First-principles data

Formula, Case, Method, Remark, Minimum log10 ratio of the uptake rate on Mo(110) to that on SiO₂ at 150 °C, Minimum log10 ratio of the uptake rate on Mo(110) to that on SiO₂ at 250 °C, Minimum log10 ratio of the uptake rate on Mo(110) to that on SiO₂ at 350 °C, "log10(uptake rate on Mo(110) / uptake rate on SiO₂) at 150 °C, upper limit", "log10(uptake rate on Mo(110) / uptake rate on SiO₂) at 250 °C, upper limit", "log10(uptake rate on Mo(110) / uptake rate on SiO₂) at 350 °C, upper limit"
bare Mo(110) surface relative to amorphous SiO₂ with 4.1 OH nm⁻², "initial uptake of bis(tert-butylimido)bis(dimethylamido)molybdenum after the inhibitor pyridine (100 Pa; a layer with a one-molecule gap in each cell wherever it stays), p_precursor = 10 Pa", transition-state theory on optB88-vdW//r2SCAN+rVV10 (no better than guessing on published processes), "r2SCAN+rVV10 missed its lab check on sticking probabilities; first steps on ideal surfaces, not a film's selectivity; one patch of a glass that a learned potential made; the limits are for a further step that takes 1 s or no time; the slab has a lower form; this approach missed its lab check on selectivity; uptake on Mo(110) is rough; uptake on SiO2 may be too high", -24.7, -22.0, -21.3, -23.4, -20.8, -19.1